DFT results

With r²SCAN+rVV10, we obtain for the (110) surface of Fe7Ga3 (space group C2/m) (10.5 Å film) a WF of 4.35 eV.

With PBEsol, we obtain for AlFe$_{2}$Mo(1 1 0) (space group Fm$\bar{3}$m) (thickness t = 4.1 Å) (remark: not the ground state) a WF of 4.78 eV.

With rVV10, we obtain for a two-dimensional structure of RuS (space group P4/nmm) (1L) a WF of 4.83 eV.

With r²SCAN+SOC, we obtain for Ni$_{4}$Cr(0 0 1) (space group I4/m) (thickness t = 3.4 Å) a WF of 4.54 eV.

With HSE06, we obtain for the (11-20) surface of V2IrC (space group R3m) (5.6 Å film) a WF of 4.20 eV.

With r²SCAN+SOC, we obtain for Pt$_{8}$Ge(1 1 0) (space group I4/mmm) (thickness t = 11.7 Å) a WF of 5.52 eV.

Calculations on PtLaAs(1 1 0) (space group I4$_{1}$md) (thickness t = 4.5 Å) with r2SCAN yield a WF of 3.43 eV.

With LDA, we obtain for Zn$_{5}$Hf$_{4}$Ca(1 1 0) (space group P4/mmm) (thickness t = 4.7 Å) a WF of 3.33 eV.

With HSE12, we obtain for the (10-10) surface of Mg3RhPt2In3 (space group P-62m) (20.0 Å film) a WF of 4.13 eV.

Calculations on Cu$_{8}$Ni(0 0 1) (space group I4/mmm) (thickness t = 3.6 Å) with r2SCAN yield a WF of 4.77 eV.

Calculations on AuNbSe$_{2}$(11$\bar{2}$0) (space group P6$_{3}$/mmc) (thickness t = 8.5 Å) with PBEsol yield a WF of 4.46 eV.

Calculations on Sn$_{2}$Nb(1 0 0) (space group I4/mmm) (thickness t = 9.1 Å) with AM05 yield a WF of 4.03 eV.